{"formula": "Li2SrSnTe2Se2", "sg": "Fmm2, #42", "xc": "DFT-HSE06", "theoretical E_g^dir [eV]": 1.738}
{"formula": "MoWGe4", "sg": "Cmmm, #65", "xc": "PBEsol+DMFT", "max. long-lived d moment (PM state) [Bohr magnetons]": 0.000, "largest equal-time local magnetic moment of any d shell [Bohr magnetons]": 1.708, "quasiparticle mass renormalization": 1.040}
{"formula": "Sr2GeO4", "sg": "Ama2, #40", "xc": "DFT-HSE06", "theoretical E_gap [eV]": 4.98}
{"formula": "Pd4AuIn", "sg": "C2/m", "case": "at 6 GPa", "xc": "r2SCAN+SOC", "volume per atom [Å3/atom]": 15.5}